Computed values

According to r2SCAN, an O atom (bonded to 1 In and 2 Ga; 2.98 Å from the defect) at interstitial H (charge -1; as H on metal; nearest metals In at 1.7 Å, Zn at 2.7 Å, In at 2.7 Å, Zn at 3.9 Å and Ga at 3.9 Å) in InGaZnO4 (amorphous, low density, 5.53 g/cm³) (remark: not checked against measurements; a learned potential made the glass; usually not the lowest form at this charge; includes a lasting rearrangement of the glass; without the cell's charged background, about 0.2 eV higher per unit of positive charge; with the core hole its sign may differ) has a ΔEB(O 1s, initial state) with respect to the pristine-film O average of -0.01 eV and an initial-state contribution to the O 1s binding energy shift, referenced to the same atom with no defect present of -0.28 eV. According to r2SCAN, an O atom (bonded to 4 In; 3.82 Å from the defect) at an O vacancy holding two H (charge +2; as one H on metal and a hydroxyl; the missing O was bonded to 1 In and 2 Ga; nearest metals Ga at 1.7 Å, Ga at 2.2 Å, In at 2.4 Å, In at 3.2 Å and Ga at 3.4 Å) in amorphous In-Ga oxide (In:Ga = 3:1) (remark: not checked against measurements; a learned potential made the glass; includes a lasting rearrangement of the glass; without the cell's charged background, about 0.2 eV higher per unit of positive charge; with the core hole its sign may differ) has a ΔEB(O 1s, initial state) with respect to the pristine-film O average of -0.22 eV and an initial-state contribution to the O 1s binding energy shift, referenced to the same atom with no defect present of 0.01 eV. According to r2SCAN, an O atom (bonded to 1 Ga and 3 Zn; 2.33 Å from the defect) at interstitial H (charge -1; as H on metal; nearest metals In at 1.8 Å, Zn at 1.9 Å, Zn at 1.9 Å, Zn at 2.3 Å and Ga at 3.2 Å) in amorphous In-Ga-Zn oxide (In:Ga:Zn = 2:1:1) (remark: not checked against measurements; a learned potential made the glass; usually not the lowest form at this charge; without the cell's charged background, about 0.2 eV higher per unit of positive charge; with the core hole its sign may differ) has a ΔEB(O 1s, initial state) with respect to the pristine-film O average of -0.29 eV and an initial-state contribution to the O 1s binding energy shift, referenced to the same atom with no defect present of -0.18 eV. At the r2SCAN level, an O atom (bonded to 1 In and 2 Ga; 2.67 Å from the defect) at an O vacancy holding one H (charge -1; as H on metal; the missing O was bonded to 1 In, 2 Ga and 1 Zn; nearest metals Ga at 1.6 Å, In at 1.8 Å, Ga at 2.1 Å, Zn at 2.6 Å and Zn at 3.6 Å) in amorphous In-Ga-Zn oxide (In:Ga:Zn = 1:2:1) (remark: not checked against measurements; a learned potential made the glass; metals trap two of the electrons, and in HSE06 such forms are almost never as stable as charge +1; without the cell's charged background, about 0.2 eV higher per unit of positive charge; with the core hole its sign may differ) shows a ΔEB(O 1s, initial state) with respect to the pristine-film O average of 0.15 eV and an initial-state contribution to the O 1s binding energy shift, referenced to the same atom with no defect present of -0.17 eV. According to r2SCAN, an O atom (bonded to 4 In; 3.03 Å from the defect) (the higher in shift of 2 such) at an O vacancy holding one H (charge +1; as H on metal; the missing O was bonded to 3 In and 1 Zn; nearest metals In at 2.0 Å, Zn at 2.5 Å, In at 2.6 Å, In at 2.8 Å and In at 3.0 Å) in amorphous In-Zn oxide (In:Zn = 5:1) (remark: not checked against measurements; a learned potential made the glass; without the cell's charged background, about 0.2 eV higher per unit of positive charge; with the core hole its sign may differ) has a ΔEB(O 1s, initial state) with respect to the pristine-film O average of 0.88 eV and an initial-state contribution to the O 1s binding energy shift, referenced to the same atom with no defect present of 0.19 eV. At the r2SCAN level, an O atom (bonded to 2 In and 2 Zn; 3.23 Å from the defect) at interstitial H (charge -1; as a hydroxyl; nearest metals Zn at 2.4 Å, Zn at 2.4 Å, In at 2.5 Å, In at 2.6 Å and Zn at 3.4 Å) in a-In-Zn-O (cation ratio In:Zn = 1:3) (remark: not checked against measurements; a learned potential made the glass; it may ionize in a larger cell; metals trap two of the electrons, and in HSE06 such forms are almost never as stable as charge +1; without the cell's charged background, about 0.2 eV higher per unit of positive charge; with the core hole its sign may differ) shows a ΔEB(O 1s, initial state) with respect to the pristine-film O average of 0.09 eV and an initial-state contribution to the O 1s binding energy shift, referenced to the same atom with no defect present of 0.22 eV. According to r2SCAN, an O atom (bonded to 2 Ga and 1 Zn; 3.02 Å from the defect) at an O vacancy holding two H (charge +2; as one H on metal and a hydroxyl; the missing O was bonded to 1 Ga and 3 Zn; nearest metals Ga at 1.7 Å, Zn at 2.1 Å, Zn at 2.2 Å, Zn at 2.7 Å and Ga at 3.0 Å) in a-InGaZnO (In:Ga:Zn = 1:3:2) (remark: not checked against measurements; a learned potential made the glass; includes a lasting rearrangement of the glass; without the cell's charged background, about 0.2 eV higher per unit of positive charge; with the core hole its sign may differ) has a ΔEB(O 1s, initial state) with respect to the pristine-film O average of -0.18 eV and an initial-state contribution to the O 1s binding energy shift, referenced to the same atom with no defect present of 0.24 eV. At the r2SCAN level, an O atom (bonded to 3 In and 1 Zn; 3.31 Å from the defect) at interstitial H (charge +1; as a hydroxyl; nearest metals Zn at 2.5 Å, Zn at 2.6 Å, In at 2.6 Å, In at 2.6 Å and Zn at 2.8 Å) in a-In-Zn-O (cation ratio In:Zn = 1:2) (remark: not checked against measurements; a learned potential made the glass; without the cell's charged background, about 0.2 eV higher per unit of positive charge; with the core hole its sign may differ) shows a ΔEB(O 1s, initial state) with respect to the pristine-film O average of 0.07 eV and an initial-state contribution to the O 1s binding energy shift, referenced to the same atom with no defect present of 0.13 eV. At the r2SCAN level, an O atom (bonded to 1 Ga and 3 Zn; 3.42 Å from the defect) at interstitial H (charge +1; as a hydroxyl; nearest metals Zn at 2.3 Å, Zn at 2.5 Å, Zn at 2.5 Å, In at 2.6 Å and Ga at 2.7 Å) in a-InGaZnO (In:Ga:Zn = 1:1:4) (remark: not checked against measurements; a learned potential made the glass; without the cell's charged background, about 0.2 eV higher per unit of positive charge; with the core hole its sign may differ) shows a ΔEB(O 1s, initial state) with respect to the pristine-film O average of 0.69 eV and an initial-state contribution to the O 1s binding energy shift, referenced to the same atom with no defect present of -0.03 eV. At the r2SCAN level, an O atom (bonded to 2 Ga and 2 Zn; 2.83 Å from the defect) at an O vacancy holding two H (charge +2; as one H on metal and a hydroxyl; the missing O was bonded to 3 In and 1 Ga; nearest metals Ga at 1.8 Å, In at 2.3 Å, In at 2.5 Å, In at 2.5 Å and Ga at 3.6 Å) in a-InGaZnO (In:Ga:Zn = 2:1:2) (remark: not checked against measurements; a learned potential made the glass; without the cell's charged background, about 0.2 eV higher per unit of positive charge; with the core hole its sign may differ) shows a ΔEB(O 1s, initial state) with respect to the pristine-film O average of 0.42 eV and an initial-state contribution to the O 1s binding energy shift, referenced to the same atom with no defect present of -0.02 eV. At the r2SCAN level, an O atom (bonded to 2 In and 1 Ga; 2.83 Å from the defect) at an O vacancy (charge +2; the missing O was bonded to 3 In and 1 Ga; nearest metals Ga at 2.1 Å, In at 2.4 Å, In at 2.6 Å, Ga at 3.2 Å and In at 3.3 Å) in amorphous In-Ga oxide (In:Ga = 2:1) (remark: not checked against measurements; a learned potential made the glass; without the cell's charged background, about 0.2 eV higher per unit of positive charge; with the core hole its sign may differ) shows a ΔEB(O 1s, initial state) with respect to the pristine-film O average of 0.05 eV and an initial-state contribution to the O 1s binding energy shift, referenced to the same atom with no defect present of 0.21 eV. According to r2SCAN, an O atom (bonded to 3 Ga; 3.42 Å from the defect) at an O vacancy holding two H (charge +2; as one H on metal and a hydroxyl; the missing O was bonded to 3 Ga; nearest metals Ga at 2.0 Å, Ga at 2.2 Å, Ga at 2.6 Å, Ga at 3.2 Å and Ga at 3.4 Å) in a-In-Ga-O (cation ratio In:Ga = 1:5) (remark: not checked against measurements; a learned potential made the glass; without the cell's charged background, about 0.2 eV higher per unit of positive charge; with the core hole its sign may differ) has a ΔEB(O 1s, initial state) with respect to the pristine-film O average of -0.19 eV and an initial-state contribution to the O 1s binding energy shift, referenced to the same atom with no defect present of 0.10 eV. At the r2SCAN level, an O atom (bonded to 2 In and 1 Ga; 2.77 Å from the defect) at an O vacancy holding two H (charge 0; as two H on metals; the missing O was bonded to 4 In; nearest metals In at 2.2 Å, In at 2.2 Å, In at 2.2 Å, In at 2.3 Å and In at 3.7 Å) in a-InGaZnO (In:Ga:Zn = 4:1:1) (remark: not checked against measurements; a learned potential made the glass; includes a lasting rearrangement of the glass; with the core hole its sign may differ) shows a ΔEB(O 1s, initial state) with respect to the pristine-film O average of 0.24 eV and an initial-state contribution to the O 1s binding energy shift, referenced to the same atom with no defect present of 0.08 eV. According to r2SCAN, an O atom (bonded to 1 Ga and 2 Zn; 2.98 Å from the defect) at an O vacancy holding two H (charge +2; as one H on metal and a hydroxyl; the missing O was bonded to 2 Ga and 1 Zn; nearest metals Ga at 1.8 Å, Ga at 1.9 Å, Zn at 2.3 Å, Zn at 2.7 Å and Zn at 3.6 Å) in a-Ga-Zn-O (cation ratio Ga:Zn = 1:2) (remark: not checked against measurements; a learned potential made the glass; without the cell's charged background, about 0.2 eV higher per unit of positive charge; with the core hole its sign may differ) has a ΔEB(O 1s, initial state) with respect to the pristine-film O average of 0.45 eV and an initial-state contribution to the O 1s binding energy shift, referenced to the same atom with no defect present of 0.52 eV. According to r2SCAN, an O atom (bonded to 3 In and 1 Ga; 2.97 Å from the defect) at interstitial H (charge -1; as a hydroxyl; nearest metals Zn at 2.5 Å, Ga at 2.5 Å, In at 2.7 Å, In at 2.8 Å and Ga at 3.0 Å) in a-InGaZnO (In:Ga:Zn = 3:2:1) (remark: not checked against measurements; a learned potential made the glass; metals trap two of the electrons, and in HSE06 such forms are almost never as stable as charge +1; without the cell's charged background, about 0.2 eV higher per unit of positive charge; with the core hole its sign may differ) has a ΔEB(O 1s, initial state) with respect to the pristine-film O average of 0.18 eV and an initial-state contribution to the O 1s binding energy shift, referenced to the same atom with no defect present of -0.24 eV. According to r2SCAN, an O atom (bonded to 1 Ga and 2 Zn; 2.64 Å from the defect) at interstitial H (charge +1; as a hydroxyl; nearest metals Zn at 2.4 Å, Zn at 2.6 Å, Zn at 2.9 Å, In at 2.9 Å and In at 3.4 Å) in a-InGaZnO (In:Ga:Zn = 1:1:2) (remark: not checked against measurements; a learned potential made the glass; without the cell's charged background, about 0.2 eV higher per unit of positive charge; with the core hole its sign may differ) has a ΔEB(O 1s, initial state) with respect to the pristine-film O average of -0.12 eV and an initial-state contribution to the O 1s binding energy shift, referenced to the same atom with no defect present of 0.24 eV. According to r2SCAN, an O atom (bonded to 2 In and 1 Zn; 3.55 Å from the defect) at interstitial H (charge -1; as H on metal; nearest metals In at 1.9 Å, In at 2.1 Å, In at 2.9 Å, In at 3.2 Å and In at 3.7 Å) in a-InGaZnO (In:Ga:Zn = 3:1:1) (remark: not checked against measurements; a learned potential made the glass; usually not the lowest form at this charge; includes a lasting rearrangement of the glass; without the cell's charged background, about 0.2 eV higher per unit of positive charge; with the core hole its sign may differ) has a ΔEB(O 1s, initial state) with respect to the pristine-film O average of -0.16 eV and an initial-state contribution to the O 1s binding energy shift, referenced to the same atom with no defect present of -0.04 eV. At the r2SCAN level, an O atom (bonded to 1 In and 2 Ga; 3.39 Å from the defect) at an O vacancy holding two H (charge +2; as one H on metal and a hydroxyl; the missing O was bonded to 1 In and 2 Ga; nearest metals Ga at 1.6 Å, In at 2.1 Å, Ga at 2.7 Å, Ga at 3.0 Å and In at 3.2 Å) in a-In-Ga-O (cation ratio In:Ga = 1:1) (remark: not checked against measurements; a learned potential made the glass; without the cell's charged background, about 0.2 eV higher per unit of positive charge; with the core hole its sign may differ) shows a ΔEB(O 1s, initial state) with respect to the pristine-film O average of 0.20 eV and an initial-state contribution to the O 1s binding energy shift, referenced to the same atom with no defect present of 0.27 eV. At the r2SCAN level, an O atom (bonded to 2 In and 2 Zn; 3.27 Å from the defect) at interstitial H (charge -1; as H on metal; nearest metals In at 1.9 Å, Zn at 1.9 Å, Zn at 3.0 Å, In at 3.1 Å and In at 3.3 Å) in a-InGaZnO (In:Ga:Zn = 5:1:6) (remark: not checked against measurements; a learned potential made the glass; usually not the lowest form at this charge; without the cell's charged background, about 0.2 eV higher per unit of positive charge; with the core hole its sign may differ) shows a ΔEB(O 1s, initial state) with respect to the pristine-film O average of 0.12 eV and an initial-state contribution to the O 1s binding energy shift, referenced to the same atom with no defect present of 0.06 eV. At the r2SCAN level, an O atom (bonded to 3 In and 1 Zn; 3.17 Å from the defect) at an O vacancy holding one H (charge +1; as H on metal; the missing O was bonded to 4 In; nearest metals In at 2.1 Å, In at 2.3 Å, In at 2.3 Å, In at 2.5 Å and Ga at 3.5 Å) in a-InGaZnO (In:Ga:Zn = 3:1:2) (remark: not checked against measurements; a learned potential made the glass; without the cell's charged background, about 0.2 eV higher per unit of positive charge; with the core hole its sign may differ) shows a ΔEB(O 1s, initial state) with respect to the pristine-film O average of -0.05 eV and an initial-state contribution to the O 1s binding energy shift, referenced to the same atom with no defect present of 0.09 eV. According to r2SCAN, an O atom (bonded to 3 In and 1 Zn; 3.93 Å from the defect) at an O vacancy holding two H (charge 0; as two H on metals; the missing O was bonded to 2 In and 1 Zn; nearest metals In at 2.1 Å, In at 2.1 Å, Zn at 2.2 Å, In at 3.2 Å and Zn at 3.2 Å) in a-InGaZnO (In:Ga:Zn = 5:1:3) (remark: not checked against measurements; a learned potential made the glass; with the core hole its sign may differ) has a ΔEB(O 1s, initial state) with respect to the pristine-film O average of -0.01 eV and an initial-state contribution to the O 1s binding energy shift, referenced to the same atom with no defect present of -0.15 eV. According to r2SCAN, an O atom (bonded to 4 In; 3.05 Å from the defect) at an O vacancy (charge +2; the missing O was bonded to 3 In; nearest metals In at 2.3 Å, In at 2.3 Å, In at 2.5 Å, In at 3.1 Å and In at 3.2 Å) in a-InGaZnO (In:Ga:Zn = 10:1:1) (remark: not checked against measurements; a learned potential made the glass; without the cell's charged background, about 0.2 eV higher per unit of positive charge; with the core hole its sign may differ) has a ΔEB(O 1s, initial state) with respect to the pristine-film O average of 0.11 eV and an initial-state contribution to the O 1s binding energy shift, referenced to the same atom with no defect present of -0.03 eV. According to r2SCAN, an O atom (bonded to 3 In and 1 Zn; 3.58 Å from the defect) at interstitial H (charge +1; as a hydroxyl; nearest metals Zn at 2.5 Å, Zn at 2.6 Å, Zn at 2.6 Å, Zn at 2.7 Å and Zn at 2.7 Å) in a-In-Zn-O (cation ratio In:Zn = 1:1) (remark: not checked against measurements; a learned potential made the glass; the structure isn't a minimum in HSE06; includes a lasting rearrangement of the glass; without the cell's charged background, about 0.2 eV higher per unit of positive charge; with the core hole its sign may differ) has a ΔEB(O 1s, initial state) with respect to the pristine-film O average of 0.13 eV and an initial-state contribution to the O 1s binding energy shift, referenced to the same atom with no defect present of 0.03 eV.